Simulation summary

Task: estimate the PBEsol+SOC result for the MnO₂(001) surface (Fd-3m) (film 4.0 angstroms in thickness) (remark: not the ground state).
Answer: magnetization M 1.00 μ_B/atom

Task: estimate the SG4 result for the (110) surface of MgLa2 (P4/mmm) (10.6 Å film) (remark: doubtful: it includes the strain energy of another functional's geometry).
Answer: specific surface energy 0.84 J/m²

Q: What does DFT (PBEsol) give for Be substituting for Co in L12 TaCo3 (Pm-3m) (16.7% Be)?
A: The near-Fermi-level density of states (DOS, window half-width ≈ 0.4 eV) is 0.598 states/eV per atom.

Task: estimate the HSE06 hybrid DFT result for ScGeBiTe₄ (R3m).
Answer: calculated band gap E_g 1.11 eV

Q: What does r2SCAN meta-GGA give for neutral antisite scandium on the magnesium sublattice in MgSc₂InN (P4/mmm) (supercell of 30 atoms)?
A: The average outward displacement of the defect's nearest neighbors is -0.008 angstrom and the maximum atomic displacement in the host lattice is 0.052 angstrom.

Q: What does MACE-MPA-0 (machine-learned potential) give for RhPd5Au3 (Imm2)?
A: The E_form is 0.01 eV/atom.

Q: What does r²SCAN+SOC give for a substitutional copper impurity at the silicon site in SrRhGeSi₂ (I4mm) (on 1 of 10 sublattice sites) (remark: doubtful: it includes the strain energy of another functional's geometry)?
A: The energy of substitution is 0.97 eV.

Q: What does HISS give for a neutral selenium monovacancy in CsCuSe (Cmcm) (supercell of 36 atoms)?
A: The calculated maximum gap around the Fermi energy is 2.111 eV and the calculated energy of the lowest unoccupied state relative to the highest occupied state is 2.111 eV.

Task: estimate the r²SCAN+SOC result for V₄GaGe (P4/mmm).
Answer: near-Fermi-level density of states (DOS, window half-width ≈ 0.4 eV) 0.718 states/eV per atom

Q: What does DFT-LDA give for the BaZrIr(100) surface (P4/nmm) (film 9.3 angstroms in thickness) (remark: doubtful: it includes the strain energy of another functional's geometry)?
A: The specific surface energy is 1.12 J/m².

Q: What does HSE06 hybrid DFT give for SrMoF6 (Fm-3m)?
A: The maximum spin magnetic moment on a single atom is 1.732 μ_B.

Q: What does r²SCAN-L give for Y₃IrNi₂Al₃ (P-62m) (remark: doubtful: it includes the strain energy of another functional's geometry)?
A: The E_form is -0.71 eV/atom.

Task: estimate the HSE06 hybrid DFT result for Pt substituting for Si (10-fold site) in Ta5Si3 (Fmmm) (1 in 12).
Answer: near-Fermi-level density of states (DOS, window half-width ≈ 0.4 eV) 0.251 states/eV per atom

Q: What does DFT (PBEsol) give for the AgAuPdSn(110) surface (F-43m) (film 4.6 angstroms in thickness)?
A: The calculated band gap E_g is 0.00 eV.

Q: What does DFT (PBEsol) give for Na₅AsO₄Te (P4/nmm)?
A: The ε(0) is 7.0.

Task: estimate the HSE06 hybrid DFT result for Ta substituting for Hf (6-fold site) in Hf3Ge2 (P4/mbm) (4.17% Ta).
Answer: near-Fermi-level density of states (DOS, window half-width ≈ 0.4 eV) 0.466 states/eV per atom

Task: estimate the HSE06 hybrid DFT result for In₂AlNP₂ (Imm2).
Answer: calculated band gap E_g 0.71 eV

Task: estimate the r2SCAN meta-GGA result for Re substituting for Ti in ramsdellite TiO2 (Pnma) (1 in 8).
Answer: energy of substitution 5.81 eV

Q: What does vdW-DF3-opt2 give for SrCuInSe₃ (P2₁/m) (remark: doubtful)?
A: The calculated maximum gap around the Fermi energy is 0.202 eV.

Task: estimate the HSE06 hybrid DFT result for a neutral silver self-interstitial in Ca₅Ag (C2/m) (36-atom simulation cell, Ag-rich chemical potentials) (remark: doubtful: it includes the strain energy of another functional's geometry).
Answer: E_form -0.19 eV

Task: estimate the DFT (PBEsol) result for Zr5NO2 (C2/c) (remark: without LO-TO splitting).
Answer: highest-frequency Γ mode without LO–TO splitting 521 cm^-1

Task: estimate the DFT (PBEsol) result for S substituting for Se in Pd5InSe (P4/mmm) (1 in 4).
Answer: near-Fermi-level density of states (DOS, window half-width ≈ 0.4 eV) 0.423 states/eV per atom

Task: estimate the r2SCAN meta-GGA result for neutral antisite gold on the zirconium sublattice in Zr₃RhNiAuZn₃ (P3) (supercell of 27 atoms).
Answer: average outward displacement of the defect's nearest neighbors -0.019 angstrom and maximum atomic displacement in the host lattice 0.217 angstrom

Q: What does HSE06 hybrid DFT give for LaPdGeP (P4/nmm) (remark: doubtful: it includes the strain energy of another functional's geometry)?
A: The E_form is -1.12 eV/atom.